First-principles data

- NbWS4 [P-6m2], Sc substituting for Nb, 25% Sc: PBE (remark: doubtful: the average over energy may be far from the value at the Fermi level itself, and can even change the other way) density of states N(E) averaged over approximately E_F ± 0.4 eV 0.272 states/eV per atom
- Ga6P5As [#156], Si substituting for P (Si_{P}) (site 1 of 5), 6.67% Si: PBEsol lattice constant a 3.878 Å, lattice parameter c 18.95 Å, avg. dopant–NN distance (4 neighbors) 2.370 Å, atomic volume change ΔΩ/Ω_0 0.391 %
- CaMgH4 [P21/m], (100) surface, 17.3 Å film: PBE+D4 electron affinity 3.34 eV
- InGa2Te3, isolated sheet: PBE electron affinity 3.82 eV
- AgCdIn [#69]: LDA volume per atom 20.3 Å³ per atom
- TiWO5 [Pmn21], (100) surface, 5.7 Å film: PBEsol mean nearest-neighbour (NN) spacing 1.781 Å, film thickness t from the outermost nuclear positions 5.785 Å, minimum atomic pair distance r_min 1.705 Å
- MgZn5O6 [#5]: SevenNet-0+D3(BJ) (machine-learned potential) volume per atom 12.1 Å³ per atom
- zinc sulfide (ZnS) [#8], neutral vacant S site (Va_{S}) (site 5 of 5), 30-atom cell: PBE computed maximum bandgap in the neighbourhood of the Fermi energy 2.160 eV, computed gap between the highest occupied and lowest unoccupied levels 2.160 eV [experiment: undoped ZnS (β, F-43m): band gap = 3.6 eV (0 K)]
- NbW3 [#225]: AM05 bulk modulus 291 GPa
- ZrTi4N5 [I4/m], (001) surface, 6.5 Å film: PBE density of states N(E) averaged over approximately E_F ± 0.2 eV 0.463 states/eV per atom
- Ta5Sb2As2 [#12]: PBEsol density of states N(E) averaged over approximately E_F ± 0.4 eV 0.370 states/eV per atom, mixing energy relative to Ta5As4 and Ta5Sb4 in the I4/m structure -20.01 meV atom⁻¹
- GaAl2P3 [Imm2], (010) surface, 17.4 Å film: PBEsol electron affinity 4.49 eV
- Ni2Pt4Si3 [#38]: AM05 E_form -0.64 eV atom⁻¹
- ZrTiTe4 [P2/m]: LDA density of states N(E) averaged over approximately E_F ± 0.2 eV 0.392 states/eV per atom
- SiGe2C [#115], Ga substituting for Si (Ga_{Si}), 1 in 8: PET-MAD-S 1.6 (machine-learned potential) substitutional energy 0.11 eV
- WGeSi, (001) surface slab, about 12 Å thick ({101} on the underlying tetragonal axes), with Pd for the outermost Ge: PBE computed VBM–CBM gap 0.00 eV
- yttrium niobate (YNbO4) [#13]: PBEsol polycrystalline transverse sound velocity 3.513 km s⁻¹, θ_D from the mean sound velocity 510.7 K
- In2TeSe [#160]: HSE06 computed VBM–CBM gap 0.62 eV
- Cd2HgSeTe2 [#156]: PBEsol lowest optical-branch frequency at the BZ center (negative for an imaginary mode) 21.97 cm⁻¹
- MgZn3O4 [P3m1], Li substituting for Zn (site 2 of 3), under -2% of biaxial strain in the (0001) plane, 1 in 12: PBE (remark: doubtful: it includes the strain energy of another functional's geometry) substitutional energy 0.57 eV
- ScZnInO4 [R3m], neutral Sc-on-In antisite, 28-atom cell, from the pure elements: optB88-vdW (remark: doubtful: it includes the strain energy of another functional's geometry) defect formation energy -4.99 eV
- LiMgAs(110) surface [#216], 4.4 Å film: PBE E_vac − E_VBM 4.52 eV
- Fe3CoPtNi(11-20) surface [#156], 7.9 Å film: LDA mean nearest-neighbour (NN) spacing 2.351 Å, film thickness t from the outermost nuclear positions 5.956 Å, minimum atomic pair distance r_min 2.286 Å
- AuCoAs2 [#164]: PBE (remark: without LO-TO splitting) ω_max(Γ) 212 cm⁻¹
- Cd2SeTe [P3m1], (11-20) surface, 6.8 Å film: revPBE E_vac − E_VBM 5.54 eV
- Ti4CoAl7 [#47]: MACE-MPA-0 (machine-learned potential) (remark: not the ground state) arithmetic mean of the Voigt and Reuss shear moduli 74.49 GPa, Young's modulus E in the Hill approximation 188.6 GPa, ν_H 0.266
- NaAlSi [#129], Ge substituting for Al (Ge_{Al}), 1 in 8: r²SCAN density of states N(E) averaged over approximately E_F ± 0.4 eV 0.121 states/eV per atom
- Ge3Si5 [#6], neutral Xe at an interstitial site (Xe_{i}), 32-atom cell: HSE03 computed maximum bandgap in the neighbourhood of the Fermi energy 0.278 eV, computed gap between the highest occupied and lowest unoccupied levels 0.278 eV
- TiNbO4(100) surface [#119], 3.9 Å film: LDA density of states N(E) averaged over approximately E_F ± 0.2 eV 0.375 states/eV per atom
- InTe [I4/mcm], (101) surface, 5.4 Å film: PBEsol surface energy σ 0.22 J m-2
- Hf2TiZrO8 [#111]: PBEsol+U (remark: doubtful: the cell and its end members may not have kept one structure) mixing energy relative to Hf3ZrO8 and Ti3ZrO8 in the P-42m structure -24.54 meV atom⁻¹
- Mo3CrN4 [P-6m2]: WC density of states N(E) averaged over approximately E_F ± 0.4 eV 0.532 states/eV per atom